Simulation summary

r2SCAN+rVV10 predicts that atomic N adsorbed on Si(111), with one OH on each top Si atom (coverage of 0.87 nm⁻²) (remark: a self-trapped state could be lower; the gap nearly closes, so it's sensitive to the cell and method; an idealized termination; a bond of the surface opens) has an Ec^nl contribution to E_ads of -0.14 eV, a change in vibrational zero-point energy (ZPE) due to adsorption of 0.12 eV and a harmonic wavenumber of the highest-frequency adsorbate mode of 968 cm⁻¹.